| Crystal | System | Theory | Wiberg bond order, Sr–carboxyl O (minimum) | Largest Wiberg index of the Sr–O bonds to carboxyl donor atoms | Smallest Wiberg bond order among the Sr–OH2 bonds | Highest Wiberg bond index (WBI) between Sr and a coordinated water molecule |
|---|---|---|---|---|---|---|
| uncharged aqueous species [Sr(C6H6O7)(H2O)6] | dodecahedral, singlet, ligand bound by 2 carboxyl O, protonated at alcohol O and carboxyl O; ligand, in any protonation state: citrate | ωB97M-V/SMD//B3LYP-D4 with no outer waters | 0.05 | 0.07 | 0.04 | 0.05 |